- Pb3O4 in Pbam: r²SCAN average electron effective mass 0.62 m₀
- Bi1 Br3 Li2 Se1 in R3m, no. 160: r2SCAN+D4 average electron effective mass 0.38 m₀
- cubic silver oxide in Pn-3m, no. 224: r²SCAN average electron effective mass 0.53 m₀; vs measured: electron mass = 0.7 m_e
- N21 Si17 in C2/m, no. 12: r²SCAN average electron effective mass 1.00 m₀